Simulation summary

hexagonal Co2Al5 [P63/mmc], inner-shell 2p electrons of Al atoms, reference: aluminium, in space group 225 by DFT-r2SCAN => core-level binding energy referenced to the Fermi level 72.36 eV, BE shift -0.34 eV, initial-state core-level shift -0.67 eV, screening contribution to the core-level shift 0.33 eV
orthorhombic Ca3In2P4 [Pnnm] by DFT-r2SCAN => average volume per atom 24.0 Å3/atom